Simulation summary

Within binary-encounter-Bethe (BEB) theory on G0W0 levels//ωB97X-D3(BJ), gaseous GeMeBr2 (name: dibromo(methyl)germanium) (remark: not checked against measurements) is found to have a σ_ion (total, electron impact, 10 eV) of 0.158 Å², a σ_ion (total, electron impact, 12 eV) of 1.03 Å², a σ_ion (total, electron impact, 15 eV) of 3.52 Å², a σ_ion (total, electron impact, 20 eV) of 7.46 Å², a σ_ion (total, electron impact, 30 eV) of 12.3 Å² and a σ_ion (total, electron impact, 50 eV) of 15.3 Å².

Within binary-encounter-Bethe (BEB) theory on G0W0 levels//ωB97X-D3(BJ), gaseous SiCl2(CO) (name: carbonyldichlorosilicon) (remark: not checked against measurements) is found to have a σ_ion (total, electron impact, 10 eV) of 0.0496 Å², a σ_ion (total, electron impact, 12 eV) of 0.481 Å², a σ_ion (total, electron impact, 15 eV) of 2.10 Å², a σ_ion (total, electron impact, 20 eV) of 5.15 Å², a σ_ion (total, electron impact, 30 eV) of 9.40 Å² and a σ_ion (total, electron impact, 50 eV) of 12.6 Å².

gaseous TeMe(NCO) (name: (isocyanato)(methyl)tellurium) was studied in binary-encounter-Bethe (BEB) theory on G0W0 levels//ωB97X-D3(BJ) (remark: not checked against measurements), where its σ_ion (total, electron impact, 10 eV) equals 0.492 Å², its σ_ion (total, electron impact, 12 eV) equals 1.17 Å², its σ_ion (total, electron impact, 15 eV) equals 2.52 Å², its σ_ion (total, electron impact, 20 eV) equals 5.28 Å², its σ_ion (total, electron impact, 30 eV) equals 9.21 Å² and its σ_ion (total, electron impact, 50 eV) equals 12.3 Å².

Within binary-encounter-Bethe (BEB) theory on G0W0 levels//ωB97X-D3(BJ), gaseous ZnMeI (name: iodo(methyl)zinc) (remark: not checked against measurements) is found to have a σ_ion (total, electron impact, 10 eV) of 0.0969 Å², a σ_ion (total, electron impact, 12 eV) of 1.14 Å², a σ_ion (total, electron impact, 15 eV) of 2.96 Å², a σ_ion (total, electron impact, 20 eV) of 5.65 Å², a σ_ion (total, electron impact, 30 eV) of 9.10 Å² and a σ_ion (total, electron impact, 50 eV) of 11.4 Å².

gaseous InI2 (name: indium diiodide) was studied in binary-encounter-Bethe (BEB) theory on G0W0 levels//ωB97X-D3(BJ) (remark: not checked against measurements), where its σ_ion (total, electron impact, 10 eV) equals 0.348 Å², its σ_ion (total, electron impact, 12 eV) equals 2.39 Å², its σ_ion (total, electron impact, 15 eV) equals 5.51 Å², its σ_ion (total, electron impact, 20 eV) equals 9.30 Å², its σ_ion (total, electron impact, 30 eV) equals 13.4 Å² and its σ_ion (total, electron impact, 50 eV) equals 15.7 Å².

gaseous ZnMe(CH2tBu) (name: methyl(neopentyl)zinc) was studied in binary-encounter-Bethe (BEB) theory on G0W0 levels//ωB97X-D3(BJ) (remark: not checked against measurements), where its σ_ion (total, electron impact, 10 eV) equals 0.165 Å², its σ_ion (total, electron impact, 12 eV) equals 0.717 Å², its σ_ion (total, electron impact, 15 eV) equals 2.87 Å², its σ_ion (total, electron impact, 20 eV) equals 7.53 Å², its σ_ion (total, electron impact, 30 eV) equals 14.3 Å² and its σ_ion (total, electron impact, 50 eV) equals 19.8 Å².

gaseous Ti(OtBu)4 (name: tetrakis(tert-butoxo)titanium) was studied in binary-encounter-Bethe (BEB) theory on G0W0 levels//ωB97X-D3(BJ) (remark: not checked against measurements), where its σ_ion (total, electron impact, 10 eV) equals 0.153 Å², its σ_ion (total, electron impact, 12 eV) equals 1.45 Å², its σ_ion (total, electron impact, 15 eV) equals 6.78 Å², its σ_ion (total, electron impact, 20 eV) equals 19.8 Å², its σ_ion (total, electron impact, 30 eV) equals 38.7 Å² and its σ_ion (total, electron impact, 50 eV) equals 54.5 Å².

gaseous SeCl(OMe) (name: chloro(methoxo)selenium) was studied in binary-encounter-Bethe (BEB) theory on G0W0 levels//ωB97X-D3(BJ) (remark: not checked against measurements), where its σ_ion (total, electron impact, 10 eV) equals 0.183 Å², its σ_ion (total, electron impact, 12 eV) equals 0.638 Å², its σ_ion (total, electron impact, 15 eV) equals 2.06 Å², its σ_ion (total, electron impact, 20 eV) equals 4.76 Å², its σ_ion (total, electron impact, 30 eV) equals 8.59 Å² and its σ_ion (total, electron impact, 50 eV) equals 11.7 Å².